First-principles data

We ran hybrid DFT (HSE06) on a cobalt-on-cadmium substitution in Sr2PbO4-type SnCd₂O₄ (substituted fraction x = 1/8) (remark: doubtful: it includes the strain energy of another functional's geometry) and found that its substitution energy E_sub is -0.44 eV.
When a lead-on-platinum substitution in L12 Pt₃Ti (Pm3̄m) (substituted fraction x = 1/24) is calculated with DFT (PBEsol), the substitution energy E_sub is 3.33 eV.